First-principles data

| crystal | case | functional | remark | effective two-electron correlation energy (U_eff) [eV] |
|---|---|---|---|---|
| O interstitial in amorphous InGaZnO₄ (cooling rate 270 K/ps) | site where it relaxes to a peroxide ion in the 0 charge state, with one O coordinated to Zn at 1.91 and 1.98 Å and the other to Ga at 1.91 Å and Zn at 2.16 Å | HISS | a learned potential made the glass; not checked against measurements, and a related check on crystals missed; a single hole may be bound too weakly; one site in one model | -0.71 |